* Zn2BeO3 (zinc beryllium oxide) [Imm2, no. 44]: r2SCAN+rVV10 total magnetic moment per atom 0.00 μB/atom
* Zr3Te4Se2 [C2/m, no. 12]: r2SCAN+D4 (remark: only rough, in a semimetal) Ep,mid/Ep,max of the three principal plasma energies 0.76
* Ca9Pd [P-31m]: r²SCAN enthalpy of formation -0.16 eV per atom
* TaNb2Sn intermetallic [P-4m2, no. 115]: r²SCAN average volume per atom 18.6 Å³/atom
* CaSmFeO4 (calcium samarium iron oxide) [Aem2, no. 39], (001)-oriented surface: r2SCAN+U (remark: may be polar) surface energy σ 1.30 J/m^2
* NaScTi15O32 [Pmm2], (001) surface: r²SCAN (remark: may be polar) surface energy σ 0.20 J/m^2
* BaAu2SiS4 [I222, no. 23]: r²SCAN enthalpy of formation -1.00 eV per atom
* In2SeS [R3m, no. 160], donors: 5, acceptors: 5, bias: 0.3: Kwant, on bands from HSE06 with spin-orbit coupling tunnelling current at a reverse bias of 0.3 V 5 log₁₀ of A/cm², area-specific tunnel resistance at V = 0 -4.8 log₁₀ of Ω cm², peak forward tunneling current density 3.1 log₁₀ of A/cm²
* BaAgSeF [P4/nmm, no. 129]: r²SCAN total magnetic moment per atom 0.00 μB/atom
* BiVTeO6 [P-421m, no. 113]: DD-r2SCANH with spin-orbit coupling calculated Eg 3.93 eV
* CoFeVO4 [P41]: r2SCAN+U theoretical density 5.15 g cm⁻³, decomposition energy ΔEd (compound minus competing phases) 6 meV atom⁻¹
* Ag3Zn5Al3 intermetallic [P3m1, no. 156]: r²SCAN theoretical density 6.89 g cm⁻³, decomposition energy ΔEd (compound minus competing phases) 104 meV atom⁻¹, cohesion energy 2.36 eV per atom, N(EF) 0.25 per eV per atom
* CsTlTi4V6O24 [R-3, no. 148]: HSE calculated Eg (direct) 3.70 eV, theoretical density 3.69 g cm⁻³, decomposition energy ΔEd (compound minus competing phases) -6 meV atom⁻¹
* LiSr3Y3Sn5O18 [P21/m, no. 11]: HSE enthalpy of formation -2.41 eV per atom
* Y3PN4 [R3m, no. 160]: r²SCAN average volume per atom 13.6 Å³/atom
* Sr4Ni3O9 (strontium nickel oxide) [P321, no. 150]: r2SCAN+U enthalpy of formation -2.10 eV per atom